First-principles data

| Formula | Space group | Theory | Density [g cm⁻³] | E_hull (compound itself excluded from the hull) [meV/atom] |
|---|---|---|---|---|
| triclinic Co2F7 | P1, #1 | r2SCAN+U | 3.72 | 60 |
| triclinic LiNiSO4F | P-1, #2 | r2SCAN+U | 3.47 | 1 |